First-principles data

At the AM05 level, the (10-10) facet of Sn2GaLa6 [P-62m, No. 189] (7.1 Å film) shows an E_vac − E_F of 2.08 eV.

At the PBEsol level, the (110) facet of ZnTe [F-43m, No. 216] (17.1 Å film) shows a theoretical E_g (direct) of 1.559 eV. Measurements on bulk ZnTe (zincblende, F-43m) find a band gap of 2.28 eV (300 K).

At the TM level, the (101) surface of CoPd2Al3 [P4/mmm] (11.1 Å film) (remark: doubtful: it includes the strain energy of another functional's geometry) shows an E_surf of 2.37 J m⁻².

According to r2SCAN, substitutional lutetium on the magnesium site in Cu2MgSiS4 [Pmn2_1, No. 31] (1 in 4) has a ΔE_sub of 0.60 eV.